## orthorhombic calcium hafnate
DFT-r2SCAN results
E_form: -3.7 eV per atom
experiment: formation enthalpy -433 kcal/mol, or -3.755 eV/atom (298 K)

## NdAg8Zn4 (I4/mmm)
DFT-r2SCAN results
E_form: -0.2 eV per atom

## vanadium dioxide(M1), no spin
DFT-r2SCAN results
E_form: -2.6 eV per atom
experiment: V2O4 (P21/c): formation enthalpy -342 kcal/mol (298 K)

## magnesium chromate (C2/m, #12)
DFT-HSE06 results
E_form: -1.9 eV per atom
experiment: MgCrO4 (phase not stated): formation enthalpy -1342.8 kJ/mol, or -2.3195 eV/atom (298 K)

## zinc chromate (Cmcm, #63)
r²SCAN+rVV10 results
E_form: -1.8 eV per atom

## Zr4BN (Cmmm, #65)
DFT-r2SCAN results
E_form: -0.9 eV per atom

## B-tantala
DFT-r2SCAN results
E_form: -3.1 eV per atom
experiment: Ta2O5 (phase not stated): formation enthalpy -489 kcal/mol (298 K)

## Zn4Rh3 (R-3, #148)
DFT-r2SCAN results
E_form: -0.5 eV per atom

## La3Co2TlSn6 (Cmmm)
r²SCAN+rVV10 results
E_form: -0.6 eV per atom

## YNi3ZnAl (P-62m)
DFT-r2SCAN results
E_form: -0.5 eV per atom

## Pt2YGe (Pnma, #62)
DFT-r2SCAN results
E_form: -1.1 eV per atom

## strontium nitride (Ia-3, #206)
r²SCAN+rVV10 results
E_form: -0.7 eV per atom
experiment: Sr3N2 (phase not stated): formation enthalpy -382.4 kJ/mol, or -0.7927 eV/atom (298 K)